First-principles data

r2SCAN run on RbNdTa2O6 in Pmma, No. 51 (remark: 4f moments left out) finished: net magnetic moment μ = 0.0 μ_B/atom
r2SCAN run on TiW4SiB2 in I4/mcm, No. 140, (2 1 1)-oriented surface finished: γ_surf = 3.1 J/m2